Calculated properties

1. LaCoC2 (Amm2, No. 38): GGA-PBEsol (remark: doubtful) EPC constant λ 0.250, average distance an electron travels between collisions at 300 K 4.592 nm
2. HfIn (P21/m, No. 11), same cell size and shape as NbIn: r2SCAN meta-GGA EPC constant λ 0.631, average distance an electron travels between collisions at 300 K 3.285 nm
3. V3Ru (Cmcm, No. 63): r2SCAN meta-GGA EPC constant λ 0.249, average distance an electron travels between collisions at 300 K 11.51 nm
4. LaOs2B2 (Fddd): r2SCAN meta-GGA EPC constant λ 0.299, average distance an electron travels between collisions at 300 K 7.320 nm